DFT results

Ga₄Mg₇Sm₃ (C2/m) by r²SCAN → mean atomic volume 22 Å³ per atom